{"compound": "α-LiH2N", "space_group": "I-4", "system": "substitutional carbon on the nitrogen site (C_N), C doping level: 25%", "method": "GGA-PBEsol", "remark": "doubtful", "maximum local spin moment [Bohr magnetons]": 0.162}